First-principles data

Compound & System & Functional & Remark & Result \\
\hline
thermal ALD of Mo on Mo(321) from MoO2I2, then H2 & doses: 10 Pa for 2 s then 100 Pa for 10 s, with 5 s purges & a mean-field microkinetic model on RPBE//rev-vdW-DF2 (worse than guessing on published processes) & this model missed its lab check; every site acts as a step edge in the model; saturation is unsure, as dense layers rebuild the surface; no growth of Mo; that may be false, as this functional puts deposition too far uphill & net Mo growth per cycle (100 °C) 0.00 atoms/nm²; net Mo growth per cycle (200 °C) 0.00 atoms/nm²; net Mo growth per cycle (300 °C) 0.00 atoms/nm²; net Mo growth per cycle (400 °C) 0.00 atoms/nm² \\
thermal atomic layer deposition of Mo3Si from MoO2Br2 followed by SiH3CH3 on the Si-terminated Mo3Si(110) surface & doses: 10 Pa for 2 s then 100 Pa for 10 s, with 5 s purges & a mean-field microkinetic model on RPBE//rev-vdW-DF2 (worse than guessing on published processes) & this model missed its lab check; some by-products' volatility is assumed; saturation is unsure, as dense layers rebuild the surface; no growth of Mo3Si, with solid SiO2 favoured; that may be false, as this functional puts deposition too far uphill; not yet steady & net Mo growth per cycle (300 °C) 0.00 atoms/nm²; net Si growth per cycle (300 °C) 0.00 atoms/nm² \\
thermal ALD process for MoSi2 with MoBr4 as the first precursor and Si3H8 as the second reactant on Si-terminated tetragonal MoSi2(112) & doses: 10 Pa for 2 s then 100 Pa for 10 s, with 5 s purges & a mean-field microkinetic model on optB88-vdW//rev-vdW-DF2 (worse than guessing on published processes) & this model missed its lab check; growth from the precursor alone may be false; some by-products' volatility is assumed; saturation is unsure, as dense layers rebuild the surface; no growth of MoSi2, with solid MoBr2 favoured; that may be false, as this functional puts deposition too far uphill & net Mo growth per cycle (100 °C) 0.00 atoms/nm²; net Si growth per cycle (100 °C) 0.00 atoms/nm² \\